| compound | symmetry | system | functional | remark | result |
|---|---|---|---|---|---|
| GaN | P6_3mc | Y_Ga at the perfect basal screw dislocation, Burgers vector 1/3⟨11-20⟩, line along ⟨11-20⟩, core structure: shuffle set, in the middle of a six-membered ring, one defect per 12.7 Å of line | DFT (r2SCAN) | - | distance from Y to its nearest atom (in the bulk, charge 0) 2.18 Å; Löwdin charge of Y (in the bulk, charge 0) 1.07 e; relaxation volume (in the bulk, charge 0) 11.4 Å³ |
| an extra Y atom in amorphous SiBCN with 8% H | - | charge +3, mean over cells' lowest sites | DFT (r2SCAN) | this method missed its lab check; the glass is a bond-switching model; the guest binds to a flaw of the glass in some cells | distance from Y to its nearest atom 2.27 Å |